Crystal & Case & Method & Remark & ΔE$_{des}$ of the etch product [eV] \\
\hline
fluorinated hexagonal wurtzite (P6_3mc) ZnO(10$\bar{1}$0) with 11.9 F/nm² & reaction Zn(acac)2* → Zn vacancy + Zn(acac)2(g) at a top Zn atom (originally bonded to 4 F and 1 O), 1.34 nm² surface cell & rev-vdW-DF2//r²SCAN+rVV10 & not checked against measurements; crowded by its periodic images; the surface is metastable, as it has a lower form & 2.15 \\